face-centered cubic Ag; PBEsol; mean magnitude of the group velocity on the Fermi surface: 14.15 10⁵ m/s; modulus of rigidity (Hill average): 35.72 GPa; E_VRH: 97.44 GPa; elastic tensor component C11: 144.8 GPa; elastic tensor component C12: 106.9 GPa; elastic tensor component C44: 54.45 GPa; vs measured: shear modulus 28 GPa (approximate), Young's modulus 75.8 GPa (fcc, average), C11 124 GPa (A1, single crystal, 298 K, adiabatic), C12 93.4 GPa (fcc, 298 K), C44 46 GPa (single crystal, 300 K)
tetragonal RuO2 (P4_2/mnm, no. 136); r2SCAN; ρλ along the c-axis: 14.15 10⁻¹⁶ Ω m²
cubic GaAs; PBE; average electron effective mass: 0.03 m_e; vs measured: electron mass 0.067 m_e (bulk)
γ-LiBO2, +0.75% equibiaxial strain in (001); PBEsol; compression modulus: 159 GPa
CuIr (P-6m2); vdW-DF-cx; compression modulus: 252 GPa
tetragonal RhPtAl2 (P4/mmm, no. 123); PBEsol; V/N: 13.7 Å3/atom
L12 NbRh3; revPBE; calculated energy gap: 0.00 eV
α-CaF2, -1% equibiaxial strain in (111); LDA; average electron effective mass: 0.55 m_e